With PBE+D3(BJ), we obtain for an isolated sheet of ZnPTe3 [C2/m] (1-layer-thick film) an energy of cleavage of 0.36 J/m2.
Calculations on the (001) face of NaHS [P2_1/m] (thickness t = 11.6 Å) with PBEsol yield an IP of 5.16 eV.
With r2SCAN, we obtain for the (111) surface of W [Pm-3n] (8.4 Å film) (remark: doubtful: it includes the strain energy of another functional's geometry) a surface energy per unit area of 3.89 J/m2. Experiment gives W (Im-3m) a mean surface energy of 2.9 J/m² (crystal-vapour).
With PBE, we obtain for a substitutional Sb impurity in fcc In (site fraction 1/27) an energy of substitution of 0.04 eV.
Calculations on Li4Ag2InBi [R3m] with PW91 yield a density of states within about 0.2 eV of the Fermi energy of 0.253 states/eV per atom.
Calculations on the (001) surface of rutile WO2 [P42/mnm] (6.8 Å film) with LDA+SOC yield an electron work function of 4.41 eV. Experiment gives WO2 (P21/c) a work function of 4.95 eV.
With LDA, we obtain for the (10-10) face of MgS [P6_3mc] (thickness t = 10.3 Å) an IP of 6.26 eV.
Calculations on the (11-20) face of Cd3SSeTe [P3m1] (thickness t = 8.8 Å) with PBE yield an IP of 5.60 eV.